{"formula": "BiMnSbTe4", "case": "freestanding sheet", "xc": "GGA-PBE", "ionization energy [eV]": 4.44}
{"formula": "HfThSi2O8", "sg": "I-4m2", "case": "(100) surface, 10.3 Å film", "xc": "GGA-PBEsol", "ionization energy [eV]": 7.05}
{"formula": "barium sulfide", "case": "thin film exposing the (110) face, around 11 Å in thickness", "xc": "GGA-PBEsol", "ionization energy [eV]": 3.75}
{"formula": "Bi3SbS6", "case": "freestanding sheet", "xc": "AM05", "remark": "doubtful", "ionization energy [eV]": 5.30}
{"formula": "Ta2O5", "sg": "Cmmm", "case": "(110) surface, 7.4 Å film", "xc": "optB88-vdW", "ionization energy [eV]": 6.61}
{"formula": "(11-20)-oriented Al2GaSb3 surface", "sg": "#156", "case": "t_film = 6.5 Å", "xc": "r2SCAN+rVV10", "ionization energy [eV]": 5.01}
{"formula": "(11-20)-oriented InScN2 surface", "sg": "#166", "case": "t_film = 8.1 Å", "xc": "GGA-PBEsol", "ionization energy [eV]": 3.99}
{"formula": "silicon phosphide", "case": "freestanding sheet", "xc": "DFT-LDA", "ionization energy [eV]": 6.00}
{"formula": "Zn3SO2", "sg": "Cmc21", "case": "(110) surface, 10.2 Å film", "xc": "HSE06@PBE", "ionization energy [eV]": 7.52}
{"formula": "(10-10)-oriented GaAl5N6 surface", "sg": "#157", "case": "t_film = 4.7 Å", "xc": "HSE06@PBE", "ionization energy [eV]": 6.27}
{"formula": "(110)-oriented GeSi3 surface", "sg": "#51", "case": "film thickness: 4.1 Å, termination: H", "xc": "r²SCAN", "ionization energy [eV]": 5.91}
{"formula": "Mo2SSe3", "sg": "#31", "case": "freestanding sheet, 2-layer", "xc": "r2SCAN+D3(BJ)", "remark": "doubtful", "ionization energy [eV]": 5.65}